PBEsol gives tetragonal GeSi5N8 (#82) (under biaxial strain of +1% in the (001) plane) an out-of-plane strain normal to (001) of -1.109 %.